Calculated properties

We ran r²SCAN on a C-on-O substitution next to a Si-on-Zr substitution in monoclinic ZrO2 [P2_1/c] (charge +2, on the O site with 3 Zr at 2.05 to 2.16 Å, atom: Zr with 6 O at 2.04 to 2.29 Å and 1 C at 2.44 Å, 2.2 Å from the defect) and found that its Bader charge of Zr (ground state) is 2.55 e and its change in the Bader charge of Zr (from the perfect crystal) is -0.11 e.